Calculated properties

α-cristobalite SiO2(101) terminated by 4.9 non-geminal single silanol groups per nm², reaction O-Mg(C5H5)* + O3 → O-Mg(C5H5O3)* (oxidant's insertion; following O-H* + MgCp2 → O-Mg(C5H5)* + CpH; the grafted Mg is bonded to one O and one OH of the surface), 1.63 nm² cell by HSE06-D3(BJ)//r²SCAN+rVV10 (remark: not checked against measurements; a barrierless path may exist; a higher saddle may lie on the way; a spin crossing wasn't calculated; its electronic state is in doubt; one determinant describes ozone poorly; other bonds change too; the saddle covers only part of the step; the saddle may be that of another motion) → Ea,rev (from an intermediate) 1.54 eV, Ea,overall (largest energy increase from any state to a later one) 0.47 eV
unpassivated Ti(0001) surface, reaction MoO2Cl2 → MoO2Cl* + Cl* (dissociative adsorption), 1.19 nm² cell by r²SCAN+rVV10 (remark: this method missed its lab check on barriers; a higher saddle may lie on the way; a lower path may exist; other bonds change too; r2SCAN+rVV10's magnetism here may be an artefact; the saddle covers only a later part of the step; the saddle covers only part of the step) → reverse barrier height Eb,rev 0.32 eV
Si dangling bond back-bonded to three C atoms near the Al2O3/4H-SiC(0001) interface, 0.8 Å into the 4H-SiC from interface 1, the Si face, (0001), of 4H-SiC against Al2O3, total charge 0, reaction: Si• + NH3 → Si-NH2 + H by r²SCAN+rVV10 (remark: one path at one site in one model; an end point may not be fully relaxed; the climb out of an intermediate well exceeds this barrier; more than one step, with one saddle converged; not checked against measurements) → back-reaction barrier, Eb,rev 1.18 eV
N DB with two Si back bonds near the Si2N2O/(001) Si interface, 4.7 Å into the amorphous Si2N2O from interface 2, total charge 0, reaction: N• + H2 → N-H + H by r2SCAN (remark: one path at one site in one model; the released atom ends up bonded, not free; not checked against measurements) → back-reaction barrier, Eb,rev 1.02 eV
an As dangling bond (backed by two Ga and one In) near the interface of Al2O3 on In0.5Ga0.5As(110), 1.1 Å into the In0.5Ga0.5As from interface 2, the lower (110) face of In0.5Ga0.5As against Al2O3, total charge 0, reaction: As-H → bare As + H on a nearby anion by r2SCAN (remark: one path at one site in one model; an end point may not be fully relaxed; the climb out of an intermediate well exceeds this barrier; more than one step, with one saddle converged; not checked against measurements) → back-reaction barrier, Eb,rev 0.72 eV
Si(110) surface with each topmost Si atom bonded to one H atom, etch step (*Si)Si(OH)3 + HF(g) → *SiH + SiF(OH)3(g) (HF breaking the last Si-Si back bond; once the site has reacted with 2 H2O), 1.25 nm² cell by HSE06-D3(BJ)//r²SCAN+rVV10 with a ωB97M-V cluster correction (remark: r2SCAN+rVV10 missed its lab check on barriers; may include the relief of strain in an etched pit) → reverse activation barrier with respect to the adsorbed final state 4.50 eV
oxygen vacancy near the interface of silicon (001) with HfSiO4, 2.7 Å into the amorphous HfSiO4 from interface 1, the upper (001) face of Si against HfSiO4, total charge 0, reaction: the O vacancy + H2 → 2 H on its cations by HISS (remark: one path at one site in one model; an end point may not be fully relaxed; more than one step, with one saddle converged; the path dips below its end; the end differs between HSE06 and r2SCAN; not checked against measurements) → back-reaction barrier, Eb,rev 1.67 eV
amorphous InGaZnO4 with a surface OH concentration of 6.9 × 10¹⁴ cm⁻², etch step *Zn + *OH + HF(g) + NH3(g) → *Zn-F + H2O(g) + NH3(g) (HF turning OH into H2O, with NH3 as the proton's relay, with its F going to Zn), 1.16 nm² cell by RPBE//r²SCAN+rVV10 (remark: not checked against measurements; a higher saddle may lie on the way; one patch of a glass that a learned potential made; the product is barely a minimum; the saddle covers only a later part of the step; the saddle covers only part of the step; the surface is metastable, as it has a lower form) → reverse barrier height referenced to the adsorbed products 0.01 eV
a regular Si-O bond near the interface of SiO2 on the polar faces of Al0.25Ga0.75N, 1.4 Å into the amorphous SiO2 from interface 2, the N face, (000-1), of Al0.25Ga0.75N against SiO2, total charge 0, reaction: Si-O + H2 → Si-H + H-O by r²SCAN+rVV10 (remark: one path at one site in one model; the bonds that change differ from those named; the products have a lower arrangement; not checked against measurements) → back-reaction barrier, Eb,rev 1.12 eV
clean GaP(110), etch step *PH2 + *PH → *P + PH3(g) (PH3 forming from PH2 and a neighbouring PH; once the site has reacted with 3 HCl), 1.25 nm² cell by HSE06-D3(BJ)//r²SCAN+rVV10 (remark: not checked against measurements; the initial surface may have a lower form; the product's form varies between like surfaces) → reverse activation barrier with respect to the adsorbed final state 0.64 eV
an O vacancy near the interface of amorphous HfO2 on amorphous SiO2 (model 2), 1.2 Å into the amorphous SiO2 from interface 1, total charge 0, reaction: Si-Si + H2 → Si-H + H-Si by r²SCAN+rVV10 (remark: one path at one site in one model; an end point may not be fully relaxed; may include a change elsewhere in the stack; the products have a lower arrangement; not checked against measurements) → back-reaction barrier, Eb,rev 1.95 eV, total-energy change from initial to final state 0.47 eV
otherwise hydrogen-terminated Si(001)-2×1 surface, reaction Ge2H5* + H* → GeH2* + GeH4(g) (elimination from an adsorbed fragment; the group's GeH3 leaves with the other site's H, and its Ge atom bonds to that site) at the two atoms of one dimer (Ge-Ge2H5 and Ge-H), 2.36 nm² cell by HSE06-D3(BJ)//r²SCAN+rVV10 with a ωB97M-V cluster correction (remark: not checked against measurements; other bonds change too) → Eb,rev (largest rise from a minimum to a transition state) 1.27 eV
Si•(Si₂Ge) dangling bond near the SiO2/Si0.75Ge0.25(110) interface with the Si0.75Ge0.25 held to the Si in-plane lattice, 0.8 Å into the Si0.75Ge0.25 from interface 2, total charge 0, reaction: Si• + H2O → Si-OH + H by HSE06 (remark: one path at one site in one model; the bonds that change differ from those named; the released atom ends up bonded, not free; an end point may not be fully relaxed; not checked against measurements) → back-reaction barrier, Eb,rev 0.42 eV
dangling bond of Ge3≡Ge• type near the Ge(001)/HfO2 interface, 0.7 Å into the Ge from interface 2, the lower (001) face of Ge against HfO2, total charge +1, reaction: Ge-H → bare Ge + H in a nearby bond by r2SCAN (remark: one path at one site in one model; an end point may not be fully relaxed; the path dips below its end; a carrier stays in the bands, so the reacting atoms have another charge; not checked against measurements) → back-reaction barrier, Eb,rev 0.38 eV, total-energy change from initial to final state 1.26 eV
oxygen vacancy near the interface of silicon (001) with Si4O5N2, 0.8 Å into the amorphous Si4O5N2 from interface 1, total charge 0, reaction: among the atoms of Si-Si + HF, a step that breaks F-H and forms Si-F and Si-H by r²SCAN+rVV10 (remark: one path at one site in one model; a more direct path may be much lower; an end point may not be fully relaxed; may include a change elsewhere in the stack; more than one step, with one saddle converged; the path dips below its end; the products have a lower arrangement; not checked against measurements) → back-reaction barrier, Eb,rev 3.04 eV
O vacancy in the vicinity of the a-SiO2/a-La2O3 interface, 0.3 Å into the amorphous SiO2 from interface 1, total charge 0, reaction: the O vacancy + H2 → 2 H on its cations by r2SCAN (remark: one path at one site in one model; the H2 is bound to the site; not checked against measurements) → back-reaction barrier, Eb,rev 0.93 eV
pristine InP(110) surface, etch step *InCl + Cl2(g) → *InCl-Cl + Cl (on 1 P), where Cl is shared with In (Cl2 splitting its Cl-Cl bond; once the site has reacted with 1 Cl2), 1.47 nm² cell by rev-vdW-DF2//r²SCAN+rVV10 (remark: not checked against measurements; a barrierless path may exist; a higher saddle may lie on the way; a lower path may exist; the saddle covers only a later part of the step; the saddle covers only part of the step) → transition-state energy relative to the final state, ETS − EFS 0.06 eV
Si dangling bond back-bonded to two Si and one O near the HfO2/Si(001) interface, 0.6 Å into the Si from interface 2, the lower (001) face of Si against HfO2, total charge 0, reaction: Si• + H2O → Si-OH + H by r²SCAN+rVV10 (remark: one path at one site in one model; the released atom ends up bonded, not free; more than one step, with one saddle converged; not checked against measurements) → back-reaction barrier, Eb,rev 1.30 eV
V_O near the Al2O3/InAs(001) interface (In-terminated InAs), 0.4 Å into the amorphous Al2O3 from interface 1, the upper cation-terminated (001) face of InAs against Al2O3, total charge 0, reaction: the O vacancy + H2 → 2 H on its cations by RPBE (remark: one path at one site in one model; the H2 is bound to the site; an end point may not be fully relaxed; may include a change elsewhere in the stack; not checked against measurements) → back-reaction barrier, Eb,rev 0.76 eV
hydroxylated α-Al2O3(0001) with 15.3 bridging OH/nm², reaction O-AlMeCl* + O3 → O-AlCl(OOOMe)* (oxidant's insertion; following O-H* + AlMe2Cl → O-AlMeCl* + CH4; the grafted Al is bonded to one O and two OH of the surface), 1.37 nm² cell by ωB97M-V//r²SCAN+rVV10 (remark: not checked against measurements; a barrierless path may exist; a higher saddle may lie on the way; one determinant describes ozone poorly; the saddle covers only a later part of the step; the saddle covers only part of the step) → reverse barrier height Eb,rev 2.56 eV
Si2N2O (amorphous, surface groups per nm²: 1.7 NH2, 3.4 OH, 3.4 NH), etch step (*NH)2(*O)SiF + HCl(g) → (*NH)(*O)SiClF + *NH2 (HCl breaking the Si-N back bond), at the Si that starts bonded to F at 1.59, O at 1.64, N at 1.69 and N at 1.71 Å, whose 1.71 Å bond breaks, 1.18 nm² cell by r²SCAN+rVV10 (remark: this method missed its lab check on barriers; a higher saddle may lie on the way; its edge-sharing tetrahedra may be unusually reactive; one patch of a glass that a learned potential made; one site of one small amorphous model; the saddle covers only a later part of the step; the saddle covers only part of the step; the surface is metastable, as it has a lower form) → back-reaction barrier 0.86 eV
regular Hf-O bond near the interface of HfO2-covered GaAs(110), 1.8 Å into the amorphous HfO2 from interface 1, the upper (110) face of GaAs against HfO2, total charge 0, reaction: Hf-O + H2 → Hf-H + H-O by RPBE (remark: one path at one site in one model; the products have a lower arrangement; not checked against measurements) → back-reaction barrier, Eb,rev 0.23 eV
sphalerite-type ZnS(110) carrying one H2S per surface Zn atom, one in three dissociated to SH and H, reaction S-H* + SiMe3(NMe2) → S-SiMe3* + HNMe2 (first ligand exchange), 1.22 nm² cell by rev-vdW-DF2//r²SCAN+rVV10 (remark: r2SCAN+rVV10 missed its lab check on barriers; a barrierless path may exist; a higher saddle may lie on the way; a lower path may exist; the reference surface relaxed to a lower form; the saddle covers only a later part of the step; the saddle covers only part of the step) → Eb,rev referenced to the adsorbed products 0.96 eV
a Si dangling bond (backed by three Si) near the interface of SiO2 on Si(001), 0.7 Å into the Si from interface 2, total charge 0, reaction: Si-H → bare Si + H in a nearby bond by r2SCAN (remark: one path at one site in one model; the products have a lower arrangement; the same calculation in HSE06 missed its lab check) → back-reaction barrier, Eb,rev 0.29 eV, total-energy change from initial to final state 1.95 eV